First-principles data

[r²SCAN] a-In–Ga–Zn–O with cation ratio In:Ga:Zn = 1:1:2, O atom (bonded to 1 In, 1 Ga and 2 Zn; 3.55 Å from the defect) at interstitial H (charge +1; as a hydroxyl; nearest metals Ga at 2.3 Å, Zn at 2.4 Å, Ga at 2.7 Å, Zn at 2.9 Å and Ga at 3.6 Å) (remark: not checked against measurements; a learned potential made the glass; without the cell's charged background, about 0.2 eV higher per unit of positive charge; with the core hole its sign may differ): O 1s binding energy shift in the initial-state approximation, relative to the O mean in the pristine film = 0.25 eV, initial-state O 1s core-level binding energy shift relative to the same atom in the defect-free structure = -0.01 eV
[r²SCAN+rVV10] polar o-HfO2 with 6.25% of the cations replaced by Sm and 1.56% of the O sites left vacant as compensation, stress-free, one quasi-random Hf30Sm2O63 cell: mean BEC of Sm = 4.09 e, mean BEC of Hf = 5.18 e, mean BEC of O = -2.59 e
[r²SCAN+rVV10 + spin-orbit coupling] Pd substituting for Pt in free-standing monolayer 1T-PtSe2 (remark: such values missed their lab check): ε(0/−) − E_v = 1.50 eV, E_c − ε(0/−) = -0.11 eV, defect level ε(0/-1) with respect to the vacuum level = -4.25 eV
[r²SCAN] alpha-Al2O3 [R-3c], interstitial Ru, net spin 1 μB at charge +3 and 0 μB at charge +2, in a metastable form at charge +2 (remark: such values missed their lab check): relaxation energy in charge state +3, from the equilibrium geometry of charge state +2 = 1.03 eV, electron–phonon coupling strength (Huang–Rhys factor) in charge state +3, from the geometry of charge state +2 = 12, energy of the effective phonon mode at charge +3, 1D configuration coordinate for the +3/+2 transition = 74 meV, relaxation energy in charge state +2, from the equilibrium geometry of charge state +3 = 1.06 eV, electron–phonon coupling strength (Huang–Rhys factor) in charge state +2, from the geometry of charge state +3 = 12, energy of the effective phonon mode at charge +2, 1D configuration coordinate for the +3/+2 transition = 76 meV
[GGA-PBEsol] zinc blende GaN with Lu on 16.7% of the cation sites, stress-free, one quasi-random Ga40Lu8N48 cell (remark: not checked against measurements): lattice constant a = 4.595 Å
[HSE] CoCaSi [P4/nmm, tetragonal], r2SCAN structure (remark: without dispersion, so weakly bound layers or chains may lie too far apart): v_F (Fermi-surface average) = 6.21 ×10⁵ m/s
[r²SCAN+rVV10] Mo-site W paired with a neighbouring Te vacancy in free-standing ML 2H-MoTe2 (remark: not checked against measurements): association energy (neutral pair from neutral constituents, positive means attraction) = 0.04 eV
[HSE] wurtzite-structure Al0.75Sc0.25N with 6.25% anion-site occupancy by oxygen and 2.08% charge-compensating metal-site vacancies, stress-free, one quasi-random Al35Sc12N45O3 cell (remark: the same calculation in r2SCAN+rVV10 missed its lab check): high-frequency dielectric constant perpendicular to the c axis = 4.47, high-frequency dielectric constant parallel to the c axis = 4.61
[HSE06 ΔSCF on r²SCAN+rVV10 geometries] dehydrated a-SiO2 surface carrying free OH groups (1.4 per nm²) alongside strained, exposed Si atoms, O atom (in CO2; bonded to C, and to Si of the surface) of reacted CO2 (inserted into a surface Si-O bond), coverage 0.69 per nm² (remark: its lab check passed, but had no case like this; one small patch, and a learned potential made the glass; the surface is metastable, as it has a lower form; other products may be lower): O 1s core-electron binding energy (CEBE) from the adsorbate-free substrate's vacuum level on a scale anchored to one measured line = 539.01 eV, O 1s core-level shift with respect to the substrate line = 0.85 eV
[LAK + Boltzmann transport with a constant mean free path] NiAs-type CuSn [P63/mmc], r2SCAN structure (remark: not checked against measurements): Δρ_⊥/ρ_0 (orbital, averaged over three axes, Bλ = 100 T·nm) = 0.99 %, Δρ_⊥/ρ_0 (orbital, averaged over three axes, Bλ = 1000 T·nm) = 30 %, orbital Δρ_∥/ρ_0 averaged over three axes at Bℓ = 100 T·nm = 0.50 %, orbital Δρ_∥/ρ_0 averaged over three axes at Bℓ = 1000 T·nm = 14 %
[HSE06 on r²SCAN+rVV10 geometries] stack of α-In2Se3-type In2S3 (fourfold side down), α-In2Se3-type In2S3 (fourfold side up) and α-In2Se3-type In2S3 (fourfold side up) (bottom to top) in AbBcA BaCcB CbAaC stacking, sites lettered from the bottom, anions in capitals (remark: not checked against measurements): vacuum-aligned VBM (upper-side vacuum as zero, at 0.39 of the Γ-to-K path) = -4.289 eV, layer-projected weight of the valence band maximum (VBM) on layer 1 from the bottom = 50 %, layer-projected weight of the valence band maximum (VBM) on layer 2 from the bottom = 50 %, layer-projected weight of the valence band maximum (VBM) on layer 3 from the bottom = 0.00 %, CBM energy at the Γ point referenced to the top-surface vacuum level = -3.954 eV, layer-resolved CBM weight (layer 1, numbered bottom to top) = 0.00 %
[PBE0-D3(BJ) on r²SCAN+rVV10 geometries] FSG (SiOF) with 7 at.% F (modeled as Si36F8O68), reaction Si-F + HF → Si-F + HF of one molecule with one Si-F bond, at one 1.58 Å bond picked as typical, with the attacked Si bonded to F at 1.58, O at 1.60, O at 1.60 and O at 1.61 Å, and the leaving F to 1 Si (remark: the same calculation in r2SCAN+rVV10 missed its lab check on reaction energies; the glass is a bond-switching model; an exchange, so it measures only a rearrangement of the glass): reaction energy ΔE (from the isolated molecule and bare glass, byproduct released as gas, negative if favorable) = 0.00 eV
[transition-state theory on RPBE//r²SCAN+rVV10] GaAs(001)-β2(2×4), clean, reaction SiH4(g) → SiH3* + H* (dissociative adsorption) at the two atoms of one dimer (bare As and bare As), the dimer is a top one, 2.55 nm² cell (remark: r2SCAN+rVV10 missed its lab check on barriers; a lower path may exist): log10 of the gas-surface reaction rate in s⁻¹ per free site at a reactant gas pressure of 1 Torr and 400 °C = -11.7, log10 of the gas-surface reaction rate in s⁻¹ per free site at a reactant gas pressure of 1 Torr and 550 °C = -8.9, log10 of the gas-surface reaction rate in s⁻¹ per free site at a reactant gas pressure of 1 Torr and 700 °C = -6.9
[r²SCAN+rVV10] polar o-Hf0.5Zr0.5O2 with 6.25% of the cations replaced by Pb and 3.12% of the O sites left vacant as compensation, stress-free, one quasi-random Hf15Zr15Pb2O62 cell, single domain, axis 1 the long one and 3 along the polarization as counted from fluorite (remark: not checked against measurements): stiffness coefficient C11 = 351 GPa, stiffness coefficient C22 = 343 GPa, stiffness coefficient C33 = 343 GPa, stiffness coefficient C23 = 112 GPa, stiffness coefficient C13 = 99 GPa, stiffness coefficient C12 = 126 GPa
[LAK on r²SCAN geometries] a-In–Ga–Zn–O with cation ratio In:Ga:Zn = 10:1:1, In atom (bonded to 6 O at 2.08 to 2.30 Å), defect-free, quenched sample 2 (remark: such values missed their lab check, which had only other elements; a learned potential made the glass): ¹¹⁵In C_Q = -218 MHz
[GGA-PBEsol] Cl at the coincidence interface of Rh(111) with N-terminated wurtzite AlN(000-1), one solute atom per 0.75 nm², matched at 4:3 surface cells, rotated by 30°, AlN strained by -0.1% and -0.1% (remark: the same calculation in r2SCAN missed its lab check; an idealized interface, with no sites tried inside the AlN): Rice-Wang change in work of separation per solute atom, solute on the Rh fracture surface (negative if embrittling) = -3.29 eV
[HSE06-D3(BJ) on r²SCAN+rVV10 geometries] a bilayer of GaSe-type Ga2SSe (Se-Ga-Ga-S from the bottom) on H-MoTe2 in AbA AccA stacking, sites lettered from the bottom, anions in capitals, strained to a common lattice (remark: not checked against measurements): electrostatic potential difference (vacuum above minus vacuum below) = -200.7 mV
[rev-vdW-DF2] dissociation of adsorbed CHNH2 into CHNH* and H* on Si-terminated CoSi2(111): N-H bond length in the transition state (breaking bond) = 1.54 Å, absolute value of the transition-state imaginary frequency, frozen slab = 989 cm⁻¹, Bader charge on the adsorbate in the transition state (net) = -0.54 e, ZPE difference between transition state and initial state = -0.24 eV
[r²SCAN] Pd at the Cu(111)/β-Si3N4(0001) coincidence interface, substituting on the most compressed Cu site, one solute atom per 0.50 nm², matched at 9:1 surface cells, rotated by 0°, Si3N4 strained by -0.3% and -0.3% (remark: not checked against measurements; an idealized interface, with no sites tried inside the Si3N4): solute segregation energy, referenced to a substitutional site in bulk Cu (negative values favour segregation) = -0.03 eV
[scalar-relativistic r²SCAN] isolated neutral Tc–I atom pair, lowest electronic state found, the interaction energy over the bare nuclei's repulsion (remark: not checked against measurements): screening function at r = 0.35 Å = 0.0929, screening function at r = 0.4 Å = 0.0731, screening function at r = 0.45 Å = 0.0593, screening function at r = 0.5 Å = 0.0491, screening function at r = 0.6 Å = 0.0337, screening function at r = 0.7 Å = 0.0227
[harmonic transition-state theory on optB88-vdW//rev-vdW-DF2] the reaction Al(CH3CH(CH2)CH3)2* + IrCl(CO)3* → Al(CH3CH(CH2)CH3)2Cl* + Ir(CO)3* on Al/Ir-terminated IrAl(110) (remark: the same calculation in rev-vdW-DF2 missed its lab check on barriers; an adsorbate has partly split; only an estimate, as no saddle converged): base-10 logarithm of the per-site reverse rate constant in s⁻¹ at 300 °C and unit coverages = 6.2
[optB88-vdW//r²SCAN+rVV10] bare C54-phase TiSi2(001), reaction Hf(NMe2)4 → Hf(NMe2)3* + NMe2* (Hf(NMe2)4 = tetrakis(dimethylamido)hafnium) at a full inhibitor layer of aniline (bound by aniline → C6H6N* + H*; 4.5 per nm²), 1.57 nm² cell (remark: not checked against measurements; from a constrained structure, not a true saddle; other bonds change too; the slab has a lower form): E_TS relative to the separated reactants = 3.92 eV, activation barrier relative to the adsorbed state = 4.75 eV, transition-state destabilization by the inhibitor (positive if raised), inhibited minus uninhibited surface at their respective best sites = 6.62 eV
[ωB97M-V without VV10//ωB97X-D3(BJ)] gaseous ZrCl3(OCH2CF3), name: trichloro(2,2,2-trifluoroethoxo)zirconium: molecular dipole moment = 2.60 D
[HSE06 on r²SCAN geometries] a-In–Ga–Zn–O with cation ratio In:Ga:Zn = 1:1:4, Ga atom (bonded to 5 O at 1.83 to 2.15 Å), defect-free, quenched sample 3 (remark: such values missed their lab check; a learned potential made the glass): ⁷¹Ga NMR quadrupolar coupling parameter C_Q = 26.6 MHz
[DD-PBE0] O_i in a-In-Zn-O (In:Zn = 1:1), at a site where it rests at charge 0 as a peroxide ion, with O bonded to Zn at 2.04 Å, In at 2.21 Å, Zn at 2.27 Å, and O bonded to Zn at 2.07 Å, In at 2.17 Å, Zn at 2.28 Å (remark: a learned potential made the glass; not checked against measurements, and a related check on crystals missed; a single hole may be bound too weakly; one site in one model): effective U of the defect = -0.38 eV
[ωB97M-V//r²SCAN+rVV10] H-terminated Si(001)-(2×1) under −3.0% in-plane strain, reaction SiH4(g) + H* → SiH3* + H2(g) (exchange with a surface group; the molecule's Si atom gives one of its own H atoms to the leaving group, and takes the surface's) at a surface Si atom, 2.22 nm² cell (remark: not checked against measurements): adsorption energy prior to reaction, negative for binding = -0.19 eV, reaction energy with both reactants and products at infinite separation = -0.09 eV, energy change from separated reactants to products still adsorbed on the surface = -0.15 eV, product desorption energy = 0.06 eV
[r²SCAN with HSE06 band edges] ordered In0.125Al0.875N [Cm, monoclinic], Sn substituting for Al (Sn_{Al}), an ordered alloy, on the 2a site with 4 N neighbours at a mean 1.91 Å, with the pure elements as reservoirs (remark: not checked against measurements): energy of defect formation with the Fermi level at the gap centre = 3.61 eV, favoured charge state with the Fermi energy at the middle of the band gap = 1 e
[r²SCAN+rVV10//rev-vdW-DF2] the reaction MoO2Br2* → MoOBr2* + O* on Mo(110) precovered with 5.3 Br per nm², 1.12 nm² cell (remark: the same calculation in rev-vdW-DF2 missed its lab check on clean surfaces' barriers; the layer rearranges into a higher form than its reference, and a lower one may exist; the saddle has no imaginary mode on a rigid slab): intrinsic activation energy of the surface step, from the adsorbed reactant = 0.16 eV
[r²SCAN + T-matrix and Boltzmann transport] 3C-carborundum, H interstitial (H_{i}), charge +1, no free-carrier scattering (remark: this method missed its lab check on dopants that give free carriers; the defect's scattering is probably a little low; rough, as an atom is too loosely held to be harmonic; its structure depends on the supercell's size): k_L (300 K, defect conc. 1e17 cm⁻³) = 498 W m⁻¹ K⁻¹, lattice thermal conductivity (LTC) with 1 × 10^18 defects/cm^3 at T = 300 K = 472 W m⁻¹ K⁻¹, κ_lat(300 K) at a defect concentration of 1×10¹⁹ cm⁻³ = 392 W m⁻¹ K⁻¹, lattice thermal conductivity (LTC) with 1 × 10^20 defects/cm^3 at T = 300 K = 212 W m⁻¹ K⁻¹, k_L (300 K, defect conc. 1e21 cm⁻³) = 54.8 W m⁻¹ K⁻¹
[RPBE] O in hcp Ti at the symmetric tilt grain boundary with boundary plane (11-21) and rotation axis [1-100], one solute atom per 0.74 nm² (remark: only its sign in r2SCAN was checked against measurements; the host has moments that may be an artifact): Rice-Wang strengthening energy per solute atom (positive = strengthening, negative = embrittling), solute in its most stable site on either fracture surface = -0.28 eV
[CCSD(T)-corrected RPA+rSE//r²SCAN+rVV10] Mo(CO)6 adsorbed on β-Si3N4(0001) with 6.0 NH2 and 6.0 NH per nm², coverage 0.67 per nm², intact (remark: not checked against measurements): adsorption energy (negative if bound) = -0.40 eV
[LAK on r²SCAN geometries] a-In–Ga–Zn–O with cation ratio In:Ga:Zn = 5:1:3, In atom (bonded to 6 O at 2.07 to 2.61 Å), defect-free, quenched sample 2 (remark: such values missed their lab check, which had only other elements; a learned potential made the glass): ¹¹⁵In C_Q = -278 MHz